## intermetallic Rh3Ni2Pt2 (space group Cmcm)
r2SCAN results
remark: doubtful
enthalpy of mixing ΔH_mix from the I4/mmm end members Rh3Ni4 and Rh3Pt4: -52.71 meV atom⁻¹